Computed values

| crystal | space group | method | result |
|---|---|---|---|
| AgAlSeS | I2_12_12_1 | r2SCAN | B/G 3.53; longitudinal sound velocity 4.39 km s⁻¹; S-wave velocity VS 1.99 km s⁻¹; average sound velocity 2.25 km s⁻¹; Debye temperature TD 236 K; amorphous limit of the lattice thermal conductivity 0.58 W/m·K |
| barium cobalt sulfide BaCo2S3 | Cmcm | r2SCAN | ΔE to next VB (same spin) 0.00 eV |
| DyHoCBr2 | P3m1 | r2SCAN+rVV10 | m* of holes parallel to the (001) plane 1.1 m₀; hole mass parallel to the c-axis 22 m₀ |
| La6SeCl8 | R-3 | r2SCAN+rVV10 | C_abs/V of a small sphere in water (400–700 nm) 41 μm²/μm³; C_abs/V of a small sphere in water (700–1350 nm) 15 μm²/μm³ |
| scandium zirconium palladium oxide Sc2ZrPdO | P4/mmm | r2SCAN | EFG tensor eigenvalue Vzz for Sc -1.65 ×10²¹ V/m²; scandium electric field gradient (EFG) asymmetry parameter 0.91; size of the Sc NMR quadrupolar coupling CQ 8.77 MHz; maximum scandium nuclear quadrupole resonance (NQR) frequency 1.71 MHz; EFG tensor eigenvalue Vzz for Zr -2.19 ×10²¹ V/m²; zirconium electric field gradient (EFG) asymmetry parameter 0.00 |
| Ag6Se2ClF | R3 | r2SCAN | EFG tensor eigenvalue Vzz for Cl -4.10 ×10²¹ V/m²; chlorine electric field gradient (EFG) asymmetry parameter 0.00; size of the Cl NMR quadrupolar coupling CQ 8.11 MHz; maximum chlorine nuclear quadrupole resonance (NQR) frequency 4.05 MHz; EFG tensor eigenvalue Vzz for F 4.99 ×10²¹ V/m²; fluorine electric field gradient (EFG) asymmetry parameter 0.00 |
| potassium calcium titanium chloride KCaTiCl6 | C2/c | r2SCAN+U+rVV10 | Curie-Weiss temperature θCW 0.54 K |
| Mg5Au4Zn | P4/mmm | r2SCAN | Im ε_inter at ħω = 3 eV 2.7; Im ε_inter at ħω = 5 eV 2.7 |
| C16H26Cl2N4O4Pt | P-1 | r2SCAN+rVV10 | ⟨V_Bader⟩(N) 9.5 Å³; ⟨V_Bader⟩(H) 6.1 Å³; ⟨V_Bader⟩(Pt) 13.3 Å³; ⟨V_Bader⟩(C) 8.0 Å³; ⟨V_Bader⟩(O) 16.0 Å³; ⟨V_Bader⟩(Cl) 32.7 Å³ |
| AgSn2TeS3 | R-3m | r2SCAN+rVV10 | elastic constant C11 106 GPa; elastic constant C12 49.7 GPa; elastic constant C13 28.7 GPa; elastic constant C33 51.7 GPa; elastic constant C44 8.7 GPa; elastic constant C14 2.2 GPa |
| strontium cobalt platinum oxide Sr2CoPtO6 | P-1 | r2SCAN+U | plasma energy ħω_p 1.77 eV; root-mean-square Fermi velocity 1.82 ×10⁵ m/s; product of electrical resistivity ρ and carrier mean free path λ 31.7 ×10⁻¹⁶ Ω m²; lowest Drude plasma frequency 1.71 eV; Drude plasma energy (maximum over directions) 1.84 eV; resistivity–mean free path product along the best axis 28.9 ×10⁻¹⁶ Ω m² |
| KGaGeO4 | P31c | r2SCAN | electron DOS mass mde 0.42 m₀; electron effective density of states (Nc) at 300 K 6.7e+18 per cm³; gap to the next-higher conduction band 1.57 eV; mh 4.5 m₀; hole density-of-states effective mass 8.4 m₀; effective DOS Nv (T = 300 K) 6.1e+20 per cm³ |
| titanium ruthenium silicide TiRuSi | Ima2 | r2SCAN | mean imaginary dielectric constant ε₂ due to interband transitions at wavelengths of 800 to 2500 nm 28 |
| Ba-Co-Ga-Al compound BaCo2Ga3Al6 | P6/mmm | r2SCAN | EFG tensor eigenvalue Vzz for Ba -1.05 ×10²¹ V/m²; barium electric field gradient (EFG) asymmetry parameter 0.00; size of the Ba NMR quadrupolar coupling CQ 5.99 MHz; maximum barium nuclear quadrupole resonance (NQR) frequency 2.99 MHz; EFG tensor eigenvalue Vzz for Co -2.67 ×10²¹ V/m²; cobalt electric field gradient (EFG) asymmetry parameter 0.00 |
| NdV2O6(IO3) | Pbcm | r2SCAN shifted to the HSE06 gap | static refractive index n(0) 2.09; electronic contribution to the dielectric constant 4.36; refractive index at a wavelength of 589 nm 2.16; long-wavelength birefringence 0.076; refractive-index anisotropy at 589 nm 0.078; Abbe coefficient 22 |
| Mg-Pd-Zn compound MgPd2Zn10 | Fmmm | r2SCAN | Im ε_inter at ħω = 0.5 eV 141; Im ε_inter at ħω = 0.75 eV 107; Im ε_inter at ħω = 1 eV 68; Im ε_inter at ħω = 1.25 eV 41; Im ε_inter at ħω = 1.5 eV 31; Im ε_inter at ħω = 2 eV 19 |